First-principles data

r²SCAN+rVV10 predicts that KLi$_{2}$YCl$_{6}$ (potassium lithium yttrium chloride) (R3) has a formation energy of -2.38 eV atom⁻¹. r2SCAN gives the Zr-Fe compound ZrFe$_{3}$ (R$\bar{3}$m) a Fermi-level DOS projected onto Zr 4d orbitals (per eV per Zr atom) of 0.37 and a Fermi-level DOS projected onto Fe 3d orbitals (per eV per Fe atom) of 0.31. HSE06 predicts that Mn$_{3}$ClF$_{5}$ (Cmmm) has a theoretical min. direct gap of 4.50 eV. r2SCAN predicts that LiPrGe$_{2}$ (lithium praseodymium germanide) (Pnma) has an average partial charge on lithium by Bader partitioning of 0.85 e, an average partial charge on praseodymium by Bader partitioning of 1.45 e and an average partial charge on germanium by Bader partitioning of -1.15 e. r²SCAN+rVV10 predicts that C4H9NO (P21/c) has a minimum hydrogen–nitrogen bond distance d$_{min}$ of 1.02 Å, a minimum carbon–hydrogen bond distance d$_{min}$ of 1.09 Å and a minimum carbon–oxygen bond distance d$_{min}$ of 1.25 Å. r²SCAN+rVV10 gives Y$_{2}$AlSb (yttrium aluminum antimonide) (Amm2) a number of electrons in occupied 5p states per Sb atom of 3.6 and an antimony 5p band centre (filled states only, Fermi level at zero) of -3.52 eV. r²SCAN+U gives Mn$_{2}$UPuO$_{8}$ (manganese uranium plutonium oxide) (Cmmm) a formation energy of -2.74 eV atom⁻¹. r²SCAN+rVV10 predicts that Rb$_{3}$As$_{2}$ (rubidium arsenide) (C2/c) has a formation energy of -0.51 eV atom⁻¹.